Compound & Space group & Theory & r2SCAN Rashba fraction of the CBM spin texture [%] & Uniaxial spin fraction at the CB edge (r2SCAN) [%] & Overall single-axis fraction of the CBM spin texture (r2SCAN) [%] & Valley splitting Δ$_{v}$ of the valence band edge at the r²SCAN level [meV] \\
\hline
Bi2WO6 & Pca21 & r²SCAN with spin-orbit coupling & 40 & 99 & 99 & 0.000 \\